Calculated properties

double perovskite Sr<sub>2</sub>CuOsO<sub>6</sub>, (100)-oriented surface, 10.7-Å-thick slab | PBEsol | magnetic moment per atom 0.00 μB/atom
trigonal BaCa<sub>2</sub>RuFe<sub>2</sub>O<sub>9</sub> (P3m1) | PBEsol+U | magnetic moment per atom 0.62 μB/atom
monoclinic AgP<sub>2</sub>VS<sub>6</sub> (P2/c), 2D form, number of layers: 2 | HSE06+D3(BJ) (remark: not the ground state) | magnetic moment per atom 0.20 μB/atom
tetragonal La<sub>4</sub>Ni<sub>4</sub>FeRu<sub>3</sub>Al<sub>8</sub> (I-42m) | PBEsol | magnetic moment per atom 0.04 μB/atom
Ca7ZnRu2O12 (R32) | HSE06 | magnetic moment per atom 0.18 μB/atom
CoCuAl (P21/m), (100) surface, 11.5 Å film | HSE06 | magnetic moment per atom 0.59 μB/atom
tetragonal MnFeGa (I4mm), (110)-oriented surface, 9.2-Å-thick slab | PBEsol (remark: doubtful: the cells may be in different spin or electronic states, so their differences needn't come from the stated change) | magnetic moment per atom 0.38 μB/atom
tetragonal Co<sub>5</sub>Si (P4/mmm), (110)-oriented surface, 5.4-Å-thick slab | HSE06 (remark: doubtful: the cells may be in different spin or electronic states, so their differences needn't come from the stated change) | magnetic moment per atom 1.48 μB/atom